First-principles data

formula, symmetry, system, theory, remark, result
simple cubic antimony, -, external pressure of 2 GPa, PBEsol, -, avg. Fermi velocity v_F 16.41 10⁵ m/s
MoNi2Al, Fm-3m, -, PBEsol, without LO-TO splitting, highest-frequency Γ mode without LO–TO splitting 310 cm^-1